Computed values

r2SCAN+rVV10 run on orthorhombic Mo2V2K2SiO12 in P212121 finished: K0 = 47 GPa
r2SCAN+rVV10 run on tetragonal Al6ZnAs4Se4 in P-421m finished: K0 = 59 GPa